Calculated properties

Within DFT-PBEsol, a neutral O-site vacancy (site 3 of 6) in MgZnSn3O8 (space group Cm) (26 atoms per supercell, pure elements as reference) is found to have a defect formation energy of 3.71 eV.